Calculated properties

crystal	space group	case	expt.	functional	remark	effective mass of electrons [mₑ]
RaAgSF	P4/nmm	-	-	r2SCAN meta-GGA	-	0.31
M-niobium pentoxide	I4/mmm	uniaxial [110] strain of -1%	unstrained Nb2O5 (phase not stated): electron mass 3 m_e (density-of-states)	HSE06 hybrid DFT	-	0.51
Ba2AgSbO6	I4/m	uniaxially strained by +2.4% along [001], zero transverse strain	-	r2SCAN meta-GGA	doubtful	2.16
CsAlTe2	C2/c	-	-	DFT (PBEsol)	-	0.76
ordered Hf0.5Zr0.5O2	P-4m2	ε_biax = +2.4% in the (001) plane	-	rev-vdW-DF2	-	0.82
α-cristobalite germanium dioxide	-	-	-	GLLB-SC	-	0.51
Nb2MoO8	Cmm2	ε_biax = +1% in the (001) plane	-	SCAN	-	1.62
CBrN	Pmmn	-	-	HSE06+D3	-	0.67
Pb2BiTaO6	C2/m	-	-	DFT (PBEsol)	-	0.43
YLuTa2N4O2	Fmm2	-	-	HSE06 hybrid DFT	-	0.43
LiFeBr2I2	C2	-	-	HSEsol	doubtful	7.57
AlB4N5	I-4m2	ε_biax = -1.5% in the (100) plane	-	r2SCAN meta-GGA	-	0.50
AgBi2S3Cl	P21/m	-	-	DFT (PBEsol)	-	0.32
ordered Ba0.5Sr0.5Sc2O4	P-31m	-	-	WC	-	0.45
C16H8Se3	P212121	-	-	r2SCAN+rVV10	-	2.97
BaSiCl6	Fm-3m	-	-	MGGAC	-	0.60
CdZn6Se7	R3m	ε_biax = +0.75% in the (0001) plane	-	DFT (PBEsol)	-	0.08
ordered LiIn0.5Ga0.5S0.5Se1.5	P1	-	-	r2SCAN meta-GGA	-	0.28
ZnTe (zinc telluride)	P-3m1	-	ZnTe (cubic (Td), F-43m): electron mass 0.12 m_e (single crystal)	r2SCAN+D3(BJ)	-	0.17
CsSbTe2	R3m	-	-	DFT-LDA	-	0.14
In4Ga2Se5S	P3m1	at 2 GPa	-	r2SCAN+D3(BJ)	-	0.13
ordered LiNbSe1.5S0.5	P3m1	-	-	optB88-vdW	-	0.53
HgInTeI	P3m1	+1.6% biaxial (0001) strain at constant perpendicular cell length	-	SCAN	-	0.14
Rb3SbF6	R3	ε_biax = +2% in the (0001) plane	-	DFT (PBEsol)	doubtful	2.29
KNaPH	P3m1	uniaxial [11-20] strain of -1.5%	-	AM05	-	0.27
ordered Cd0.5Zn0.5Se0.875Te0.125	Pmm2	-	-	PBEsol+D3	-	0.07
C2H5F6N2Bi	P21/c	using the C2H5F6N2Sb cell parameters	-	rVV10	-	1.97
LaYTa2O8	C2	-	-	r2SCAN meta-GGA	doubtful	1.36
K2AgAuS2	C2/m	-	-	r2SCAN+D3(BJ)	-	0.41
Pb2Mg2SSe3	P4mm	at 1.5 GPa	-	WC	doubtful	0.25
Sc2CuAgTe4	Ima2	-	-	r2SCAN meta-GGA	-	0.53
ordered Ba0.5Ca0.5Al2Se2Te2	C222	uniaxial [010] strain of -0.75%	-	DFT (PBEsol)	-	0.39